DFT results

Crystal; Space group; Case; Method; Remark; Net spin on all the Al atoms [electrons]; Net spin on all the O atoms [electrons]
α-alumina; R-3c; Al_i defect, charge +2, spin 1/2, about C3 symmetry; r2SCAN on HSE06 geometries; this charge is never the stable one; 0.57; 0.43